Simulation summary

Task: estimate the DFT (PBEsol) result for the band of the bend of CH bonded to two C and Hf (the 5th highest in wavenumber of 5 such; 3 modes per cell) at the reacting site before the step O-Hf(C5H5)(OH)2* + H2O → O-Hf(OH)3* + CpH (earlier: HfCp(NMe2)3 binds at O-H and loses NMe2 as HNMe2, then H2O replaces the grafted group's NMe2 with OH, releasing HNMe2 (twice)) on α-cristobalite SiO2(101) with 4.9 single silanols per nm² (1.6 nm² cell) (remark: not checked against measurements; rough, from few k-points).
Answer: IR band intensity per simulation cell (sum over both field directions parallel to the surface) 87 km/mol